HfO2(-111) (monoclinic, clean surface), band of the C-H stretch of CH3 bonded to N (the highest in wavenumber of 3 such; one mode per cell) at the reacting site after the step SiMe3(NMe2) → SiMe3* + NMe2*, simulation cell of 1.3 nm²
functional: PBEsol
remark: the product may have lower forms
mean length of the stretching bonds: 1.098 Å

P21/c monoclinic phase of HfO2 with N dopants at 9.38% of anion sites and charge-neutralizing O vacancies at 4.69% of sites, σ = 0, Hf32O55N6 supercell
functional: HSE06
remark: not checked against measurements
computed band gap (counting any defect levels): 4.68 eV

Si(100)-(2×1) slab with one NH2 at the same end of every dimer in a row and one H at the opposite end, O atom (in ClMoO2; bonded to Mo; one of 2 alike) of the adsorbed product of the step N-H* + MoO2Cl2 → N-MoO2Cl* + HCl, at a coverage of 0.85/nm²
functional: PBEsol ΔSCF on r2SCAN+rVV10 geometries
remark: not checked against measurements; the product may have lower forms; less sure, as electrons probably drifted into a level that the hole pulls down
core-level O 1s binding-energy shift (relative to O bonded to Mo in gaseous MoO2Cl2): -3.37 eV

second intermediate in the aqueous cleavage of the Si-O bond of Si(OSiH3)2(OH)-OSiH3 (a cluster model of SiO2) by H2O2 (keeping its O-O bond), 3 further explicit waters, etchant at 1 mol/L, associative path; at this point: adduct
functional: B3LYP-D4/C-PCM
Si-O distance (bond to the leaving group): 1.949 Å

a-InGaZnO4, reaction In-O + H2O → In-OH + H-O of one molecule with one In-O bond, at one 2.27 Å bond picked as typical, with the attacked In bonded to 6 O, and the leaving O to 2 Ga, 1 Zn and 1 In at angles of 95°, 96° and 96° to the bond
functional: PBE0-D3(BJ) on r2SCAN+rVV10 geometries
remark: barely checked against measurements; a learned potential made the glass; other bonds change too; probably about 0.2 eV too low, to judge by coupled cluster on molecules; the search is unsure in glasses with a metal; the attacked bond doesn't fully break; a higher saddle may lie on the way
transition-state energy (relative to the free gas and the empty glass): 1.40 eV

Rh(CH2CHCH2)(CH2CHCH)* on Rh(211)
functional: rev-vdW-DF2
net Bader charge on the adsorbate: -0.36 e
work function change on adsorption (one adsorbate per 1.07 nm²): -0.80 eV
highest harmonic wavenumber of the adsorbate: 3098 cm-1

alpha-aluminum oxide (R-3c), Mo_i, q = 0
functional: r2SCAN
remark: such values missed their lab check
initial-state O 1s binding-energy shift from the perfect crystal (mean over 6 atoms 2.2 Å from the defect's centre): 0.06 eV
initial-state O 1s binding-energy shift from the perfect crystal (one atom 3.3 Å from the defect's centre): -0.02 eV
initial-state O 1s binding-energy shift from the perfect crystal (mean over 6 atoms 3.6 Å from the defect's centre): 0.34 eV

zinc-blende GaP (F-43m), interstitial H, charge 0, spin 1/2, about C3v symmetry, nucleus: H with 1 P at 1.50 Å, part of the defect, 4.13 Å from the atom with the most spin
functional: PBEsol on HSE06 geometries
remark: this charge is never the stable one
isotropic ¹H hyperfine coupling a: 331 MHz
axial ¹H hyperfine coupling b (A∥ = a + 2b): 1.30 MHz
net spin on the atom (in its Voronoi cell): 0.176 electrons

the gas-phase reaction Al(CH3CH(CH3)O)(CH3)2 + SiH(OSiH3)3 → Al(Si(OSiH3)3)(CH3)2 + CH3CH(CH3)OH, second reactant: a molecular model of a hydride; surface modeled: silica
functional: PW6B95-D3(BJ)//ωB97X-D3(BJ)
remark: not checked against measurements; the new group bends back onto the metal, which a surface may not allow
reaction enthalpy at 298 K: 149.7 kJ/mol

Cu_Co defect 3.0 Å beneath the Co/Si-terminated (100) surface of CoSi
functional: BEEF-vdW on rescaled rev-vdW-DF2 geometries
remark: the same calculation in rev-vdW-DF2 missed its lab check on pure metals
segregation energy (from the like site 4.3 Å deep, negative if this site is favored): -0.12 eV

CpH adsorbed on Al-terminated Al3Ti(110)
functional: rev-vdW-DF2
shortest bond from adsorbate C to surface Al: 2.18 Å
longest C-C bond length within the adsorbate: 1.52 Å

a-InGaZnO (In:Ga:Zn = 4:2:3), Zn atom (bonded to 4 O; to 5 O without the defect; 2.93 Å from the defect) at an O vacancy holding one H (charge -1; as H on metal; the missing O was bonded to 1 In, 1 Ga and 2 Zn; nearest metals Ga at 1.7 Å, Zn at 2.1 Å, In at 2.5 Å, Zn at 2.9 Å and Zn at 3.5 Å)
functional: r2SCAN
remark: not checked against measurements; a learned potential made the glass; it may ionize in a larger cell; metals trap two of the electrons, and in HSE06 such forms are almost never as stable as charge +1; without the cell's charged background, about 0.2 eV higher per unit of positive charge; with the core hole its sign may differ
initial-state Zn 1s binding-energy shift (relative to its element's mean in the defect-free film): 0.07 eV
initial-state Zn 1s binding-energy shift (relative to the same atom without the defect): 0.21 eV

diffusion of Fe along the Σ9 (221)[1-10] symmetric tilt grain boundary of fcc Cu
functional: RPBE
remark: the same calculation in r2SCAN missed its lab check
segregation energy from its most stable site in bulk Cu (negative if bound): -0.03 eV

N on O's site in amorphous In-Ga-Zn oxide (In:Ga:Zn = 1:2:1), charge 0, with N bonded to Zn at 1.90 Å, Zn at 1.93 Å, Ga at 1.97 Å, Zn at 2.07 Å
functional: r2SCAN
remark: a learned potential made the glass
Bader charge of that N: -1.27 e

Al segregated to the coincidence interface between Cu(111) and C-terminated 3C-SiC(-1-1-1), most open Cu site substituted (one solute per 0.72 nm²), 13:9 commensurate cells, misorientation 13.9°, SiC strains -1.4% and -1.4%
functional: r2SCAN
remark: not checked against measurements; an idealized interface, with no sites tried inside the SiC
segregation energy from a substitutional site in bulk Cu (negative if bound): -0.03 eV

defective CaTiO3 in the perovskite structure with 1 O vacancy and 2 Ti-site Y per 8 f.u., lowest-energy config. found, stress = 0, SG P1, pseudocubic a ≤ b ≤ c
functional: PBEsol on r2SCAN+rVV10 geometries
remark: not checked against measurements
mean Born effective charge of Ti along a: 5.62 e
mean Born effective charge of Ti along b: 5.37 e
mean Born effective charge of Ti along c: 4.73 e
mean Born effective charge of O along a: -2.69 e
mean Born effective charge of O along b: -2.63 e
mean Born effective charge of O along c: -2.51 e